Computed values

RbSrMg2Sn2 (#129); r²SCAN+rVV10; density 3.95 g/cm³; energy above competing phases 9 meV/atom; cohesive energy 2.69 eV/atom; states at Fermi level 0.36 per eV per atom